Crystal	Space group	System	Theory	Remark	Result
InGaZnO₄ with an amorphous structure	-	O atom (bonded to 1 In and 3 Zn; 3.85 Å from the defect) at an O vacancy with one H 3.4 Å away (charge -1; as H on metal; the missing O was bonded to 3 In and 1 Ga; the metals nearest to the vacant site are Ga at 1.5 Å, Zn at 1.9 Å, Ga at 2.2 Å, Zn at 3.2 Å and Ga at 3.3 Å)	DFT-r2SCAN	such values missed their lab check; a learned potential made the glass; metals trap two of the electrons, and in HSE06 such forms are almost never as stable as charge +1	quadrupole coupling C_Q of ¹⁷O 1.39 MHz; field-gradient asymmetry η 0.65
wurtzite GaN	P63mc	Mn on Ga's site next to S on N's site, charge +1, Cs symmetry, local vibrational mode: the 2nd highest of 3, in a phonon gap	HSE06 at r2SCAN's lattice	its lab check passed, but had no case like this	harmonic wavenumber 397 cm-1